DFT results

With HSE06 hybrid DFT, we obtain for a Re_Hf center in ordered Hf₀.₅Zr₀.₅O₂ in P2₁ (ordered alloy, chemical potentials referenced to the elemental phases) (remark: a hybrid suits this metal reservoir poorly; not checked against measurements) a defect formation energy at mid-gap of 7.62 eV, a q minimizing the formation energy E_f(q) at E_F = E_g/2 above the VBM of 1 e, a defect formation energy at the valence band maximum (q = +3) of 1.22 eV, a defect formation energy at the valence band maximum (q = +2) of 2.83 eV, a defect formation energy at the valence band maximum (q = +1) of 4.75 eV and a defect formation energy at the valence band maximum (q = 0) of 7.74 eV.
Calculations on a Ga_Pb center in rhombohedral ordered PbZr₀.₅Ti₀.₅O₃ in R3m (Wyckoff 3a site with 9 O neighbours, mean distance 2.77 Å, chemical potentials set to the elemental phases) with HSE06 hybrid DFT (remark: not checked against measurements) yield a defect formation energy at mid-gap of 0.08 eV.
Calculations on a Cd_Zn center in ordered inverse spinel zinc orthostannate in P4₁22 (Wyckoff position 4c, 4-fold coordinated by O, mean distance 1.99 Å, elemental reservoirs) with rev-vdW-DF2 with HSE06 band edges (remark: not checked against measurements) yield a defect formation energy at mid-gap of 0.95 eV and a q minimizing the formation energy E_f(q) at E_F = E_g/2 above the VBM of 0.00 e.
With rev-vdW-DF2 with HSE06 band edges, we obtain for a B_Pb center in B1 lead selenide (μ_i = μ_i(pure element) for every species) (remark: not checked against measurements) a defect formation energy at mid-gap of 2.42 eV and a q minimizing the formation energy E_f(q) at E_F = E_g/2 above the VBM of 1 e.
Calculations on an Ag atom occupying a Ce lattice site in ceria (CeO2) in No. 225 (using elemental reference phases for the atomic chemical potentials) with HSE06 hybrid DFT (remark: a hybrid suits this metal reservoir poorly; not checked against measurements) yield a defect formation energy at mid-gap of 13.56 eV, a q minimizing the formation energy E_f(q) at E_F = E_g/2 above the VBM of -1 e, a defect formation energy at the valence band maximum (q = +4) of 8.71 eV, a defect formation energy at the valence band maximum (q = +2) of 10.75 eV, a defect formation energy at the valence band maximum (q = -1) of 15.37 eV and a defect formation energy at the valence band maximum (q = -3) of 19.20 eV.
With r2SCAN+rVV10 with HSE06 band edges, we obtain for an Auᵢ center in indium antimonide (InSb) (μ_i = μ_i(pure element) for every species) (remark: an unsure finite-size correction; a lower state may be missing; not checked against measurements) a defect formation energy at mid-gap of 0.93 eV and a q minimizing the formation energy E_f(q) at E_F = E_g/2 above the VBM of 1 e.
Calculations on a W_Hf center in hafnon (hafnium silicate) (μ_i = μ_i(pure element) for every species) with HSE06 hybrid DFT (remark: a hybrid suits this metal reservoir poorly; not checked against measurements) yield a defect formation energy at mid-gap of 7.04 eV, a q minimizing the formation energy E_f(q) at E_F = E_g/2 above the VBM of 1 e, a defect formation energy at the valence band maximum (q = +2) of 0.83 eV, a defect formation energy at the valence band maximum (q = +1) of 3.42 eV, a defect formation energy at the valence band maximum (q = 0) of 7.45 eV and a defect formation energy at the valence band maximum (q = -1) of 12.87 eV.
Calculations on interstitial F in Bi3SbTe6 in R-3m (an ordered alloy, with the pure elements as reservoirs) with r2SCAN+rVV10 with HSE06 band edges (remark: a lower state may be missing; not checked against measurements) yield a defect formation energy at mid-gap of -2.44 eV and a q minimizing the formation energy E_f(q) at E_F = E_g/2 above the VBM of -1 e.
Calculations on Pt on Al's site in InAl7N8 in Cm (an ordered alloy, on the 2a site with 4 N neighbours at a mean 1.91 Å, with the pure elements as reservoirs) with r2SCAN with HSE06 band edges (remark: not checked against measurements) yield a defect formation energy at mid-gap of 7.43 eV and a q minimizing the formation energy E_f(q) at E_F = E_g/2 above the VBM of 0.00 e.
Calculations on Mo on Bi's site in rhombohedral Bi2Te3 in R-3m (with the pure elements as reservoirs) with r2SCAN+rVV10 with HSE06 band edges (remark: not checked against measurements) yield a defect formation energy at mid-gap of 0.94 eV and a q minimizing the formation energy E_f(q) at E_F = E_g/2 above the VBM of 0.00 e.
Calculations on a Ruᵢ center in tetragonal ordered Ga₀.₅Al₀.₅Sb in P4̄m2 (ordered alloy, chemical potentials referenced to the elemental phases) with rev-vdW-DF2 with HSE06 band edges (remark: a lower state may be missing; not checked against measurements) yield a defect formation energy at mid-gap of 2.40 eV and a q minimizing the formation energy E_f(q) at E_F = E_g/2 above the VBM of 0.00 e.
With r2SCAN with HSE06 band edges, we obtain for an Arᵢ center in cubic strontium titanate in Pm3̄m (μ_i = μ_i(pure element) for every species) (remark: a lower state may be missing; not checked against measurements) a defect formation energy at mid-gap of 6.74 eV and a q minimizing the formation energy E_f(q) at E_F = E_g/2 above the VBM of 2 e.
With HSE06 hybrid DFT, we obtain for a Cd_Al center in tetragonal ordered AlSb₀.₅As₀.₅ in P4̄m2 (ordered alloy, chemical potentials referenced to the elemental phases) (remark: not checked against measurements) a defect formation energy at mid-gap of 0.99 eV, a q minimizing the formation energy E_f(q) at E_F = E_g/2 above the VBM of -1 e and a defect formation energy at the valence band maximum (q = -1) of 1.66 eV.
Calculations on a P_Sb center in cubic ordered AlSb₀.₇₅As₀.₂₅ in P4̄3m (ordered alloy, chemical potentials referenced to the elemental phases) with rev-vdW-DF2 with HSE06 band edges (remark: not checked against measurements) yield a defect formation energy at mid-gap of -0.86 eV and a q minimizing the formation energy E_f(q) at E_F = E_g/2 above the VBM of 0.00 e.
With rev-vdW-DF2 with HSE06 band edges, we obtain for a Be_La center in rhombohedral lanthanum aluminate in R3̄c (μ_i = μ_i(pure element) for every species) (remark: not checked against measurements) a defect formation energy at mid-gap of 5.15 eV and a q minimizing the formation energy E_f(q) at E_F = E_g/2 above the VBM of -1 e.
Calculations on Sn on Zn's site in MgZn7Se8 in F-43m (an ordered alloy, on the 4b site with 4 Se neighbours at a mean 2.47 Å, with the pure elements as reservoirs) with r2SCAN with HSE06 band edges (remark: not checked against measurements) yield a defect formation energy at mid-gap of 1.95 eV and a q minimizing the formation energy E_f(q) at E_F = E_g/2 above the VBM of 1 e.
Calculations on interstitial H in Ge4Se3S in P-1 (an ordered alloy, with the pure elements as reservoirs) with HSE06 hybrid DFT (remark: a lower state may be missing; not checked against measurements) yield a defect formation energy at mid-gap of 0.63 eV, a q minimizing the formation energy E_f(q) at E_F = E_g/2 above the VBM of 1 e, a defect formation energy at the valence band maximum (q = +1) of -0.10 eV and a defect formation energy at the valence band maximum (q = -1) of 1.78 eV.
With HSE06 hybrid DFT, we obtain for a Ni_Cd center in cubic ordered Mg₀.₇₅Cd₀.₂₅Te in P4̄3m (ordered alloy, chemical potentials referenced to the elemental phases) (remark: a hybrid suits this metal reservoir poorly; not checked against measurements) a defect formation energy at mid-gap of 0.86 eV, a q minimizing the formation energy E_f(q) at E_F = E_g/2 above the VBM of 0.00 e, a defect formation energy at the valence band maximum (q = 0) of 0.86 eV and a defect formation energy at the valence band maximum (q = -1) of 2.52 eV.
With rev-vdW-DF2 with HSE06 band edges, we obtain for a Taᵢ center in cubic lanthanum oxide (μ_i = μ_i(pure element) for every species) (remark: a lower state may be missing; an unsure finite-size correction; not checked against measurements) a defect formation energy at mid-gap of 0.53 eV and a q minimizing the formation energy E_f(q) at E_F = E_g/2 above the VBM of 5 e.
With r2SCAN with HSE06 band edges, we obtain for a Ca_Al center in luzonite Ga₀.₇₅Al₀.₂₅As in P4̄3m (ordered alloy, chemical potentials referenced to the elemental phases) (remark: not checked against measurements) a defect formation energy at mid-gap of 0.66 eV and a q minimizing the formation energy E_f(q) at E_F = E_g/2 above the VBM of -1 e.
With HSE06 hybrid DFT, we obtain for a Clᵢ center in monoclinic ordered Sc₀.₁₂₅Al₀.₈₇₅N in Cm (ordered alloy, chemical potentials referenced to the elemental phases) (remark: a lower state may be missing; not converged with the cell's size; not checked against measurements) a defect formation energy at mid-gap of 5.01 eV, a q minimizing the formation energy E_f(q) at E_F = E_g/2 above the VBM of 1 e and a defect formation energy at the valence band maximum (q = +1) of 2.34 eV.
With rev-vdW-DF2 with HSE06 band edges, we obtain for a Crᵢ center in wurtzite beryllium oxide (μ_i = μ_i(pure element) for every species) (remark: a lower state may be missing; an unsure finite-size correction; not checked against measurements) a defect formation energy at mid-gap of 10.11 eV and a q minimizing the formation energy E_f(q) at E_F = E_g/2 above the VBM of 2 e.
Calculations on a H_As center in cubic ordered Ga₀.₈₇₅Al₀.₁₂₅As in F4̄3m (ordered alloy, 16e, Ga×4 at 2.46 Å on average, atoms exchanged with elemental reservoirs) with HSE06 hybrid DFT (remark: not checked against measurements) yield a defect formation energy at mid-gap of 3.35 eV, a q minimizing the formation energy E_f(q) at E_F = E_g/2 above the VBM of 0.00 e, a defect formation energy at the valence band maximum (q = +2) of 2.09 eV, a defect formation energy at the valence band maximum (q = 0) of 3.35 eV and a defect formation energy at the valence band maximum (q = -2) of 5.61 eV.
With r2SCAN with HSE06 band edges, we obtain for a Zn_Al center in tetragonal ordered In₀.₅Al₀.₅P in P4̄m2 (μ_i = μ_i(pure element) for every species) (remark: not checked against measurements) a defect formation energy at mid-gap of 0.87 eV and a q minimizing the formation energy E_f(q) at E_F = E_g/2 above the VBM of -1 e.
Calculations on a Pdᵢ center in monoclinic boron carbide (B₄C) in Cm (μ_i = μ_i(pure element) for every species) with rev-vdW-DF2 with HSE06 band edges (remark: a lower state may be missing; not checked against measurements) yield a defect formation energy at mid-gap of 5.41 eV and a q minimizing the formation energy E_f(q) at E_F = E_g/2 above the VBM of 0.00 e.
With r2SCAN with HSE06 band edges, we obtain for Al on Mg's site in MgZnO2 in Pmc21 (an ordered alloy, with the pure elements as reservoirs) (remark: not checked against measurements) a defect formation energy at mid-gap of -2.06 eV and a q minimizing the formation energy E_f(q) at E_F = E_g/2 above the VBM of 1 e.
With r2SCAN with HSE06 band edges, we obtain for a Br_P center in gallium phosphide (GaP) (optimal growth conditions for doping, Br at -1.31 eV and P at -1.05 eV on a chemical-potential scale where the pure elements are 0) (remark: not checked against measurements) a defect formation energy at mid-gap of 2.09 eV.
With r2SCAN with HSE06 band edges, we obtain for a Pt_In center in cubic ordered In₀.₂₅Al₀.₇₅As in P4̄3m (ordered alloy, chemical potentials referenced to the elemental phases) (remark: not checked against measurements) a defect formation energy at mid-gap of 2.06 eV and a q minimizing the formation energy E_f(q) at E_F = E_g/2 above the VBM of 0.00 e.
Calculations on a Ti_Si center in zircon (ZrSiO₄) (μ_i = μ_i(pure element) for every species) with rev-vdW-DF2 with HSE06 band edges (remark: not checked against measurements) yield a defect formation energy at mid-gap of 0.12 eV and a q minimizing the formation energy E_f(q) at E_F = E_g/2 above the VBM of 0.00 e.
With rev-vdW-DF2 with HSE06 band edges, we obtain for a Fe_Li center in ferroelectric lithium niobate (μ_i = μ_i(pure element) for every species) (remark: not checked against measurements) a defect formation energy at mid-gap of 1.40 eV and a q minimizing the formation energy E_f(q) at E_F = E_g/2 above the VBM of 2 e.
Calculations on a Ru_Ge center in triclinic ordered GeSe₀.₂₅S₀.₇₅ in P1̄ (ordered alloy, Wyckoff site 2i with 3 S neighbors at an average distance of 2.44 Å, chemical potentials of the pure elements) with r2SCAN+rVV10 with HSE06 band edges (remark: not checked against measurements) yield a defect formation energy at mid-gap of 0.57 eV and a q minimizing the formation energy E_f(q) at E_F = E_g/2 above the VBM of 0.00 e.
Calculations on a Pt_Al center in cubic ordered Ga₀.₇₅Al₀.₂₅P in P4̄3m (ordered alloy, chemical potentials referenced to the elemental phases) with HSE06 hybrid DFT (remark: a lower state may be missing; a hybrid suits this metal reservoir poorly; not checked against measurements) yield a defect formation energy at mid-gap of 2.18 eV, a q minimizing the formation energy E_f(q) at E_F = E_g/2 above the VBM of -1 e, a defect formation energy at the valence band maximum (q = 0) of 2.41 eV and a defect formation energy at the valence band maximum (q = -1) of 3.32 eV.